First-principles data

Sc2(CN2)3 (R-3c) | diffusion Monte Carlo on cohesion (with LDA's fixed nodes) | diffusion Monte Carlo cohesive energy: 6.22 eV atom⁻¹
CaAl2O4 (P63) | diffusion Monte Carlo on cohesion (with LDA's fixed nodes) | diffusion Monte Carlo cohesive energy: 6.21 eV atom⁻¹